Calculated properties

formula; case; functional; remark; vertical level above valence band of In0.5Ga0.5As (charge 0 to -1) [eV]; relaxation energy after the vertical transition (charge 0 to -1) [eV]; mass-weighted displacement ΔQ between the charge states (0/-1) [amu^½ Å]
arsenic vacancy (V_As) in the vicinity of the Al2O3/In0.5Ga0.5As(110) interface; at 9.1 Å into In0.5Ga0.5As off interface 2, the In0.5Ga0.5As (110) lower face bordering Al2O3, with bonds to 2 Ga and 2 In; HSE; "one site in one model; a metastable level; this method missed its lab check; includes rebonding"; 1.18; 0.68; 18.8